Computed values

At the PBEsol on HSE06 geometries level, Mg_Al-C_N in 2H-AlN (charge 0, spin 1, about Cs symmetry, nucleus: Al with 3 N at 1.85 to 1.88 Å and 1 C at 2.01 Å, 2.01 Å from the atom with the most spin, mean of 2 alike) (remark: the ground state is unsure; the isotropic part lacks core polarization) shows an isotropic hyperfine parameter a for ²⁷Al of -2.31 MHz and a b(²⁷Al) = (A∥ − A_iso)/2 of 6.01 MHz.
At the HSE06 level, a bismuth-on-aluminum substitution in sapphire (Al2O3) (charge +1, spin 1/2, about C3 symmetry, nucleus: Al with 6 O at 1.84 to 2.01 Å, 2.93 Å from the atom with the most spin) (remark: the isotropic part lacks core polarization) shows an isotropic hyperfine parameter a for ²⁷Al of -3.28 MHz and a b(²⁷Al) = (A∥ − A_iso)/2 of 0.31 MHz.